First-principles data

orthorhombic Mo2BeB (molybdenum beryllium boride) (Amm2, no. 38), (111)-oriented surface
functional: r2SCAN
surface energy: 3.18 J m⁻²

cubic ordered Hf0.5Zr0.5Tc (Fm-3m, no. 225), (111)-oriented surface
functional: r2SCAN
surface energy: 2.64 J m⁻²

Pt7Ag3 (Amm2), (100) surface
functional: r2SCAN
surface energy: 1.67 J m⁻²

tetragonal ZnMnSnO4 (zinc manganese tin oxide) (P4_122, no. 91), (112)-oriented surface
functional: r2SCAN+U
surface energy: 1.36 J m⁻²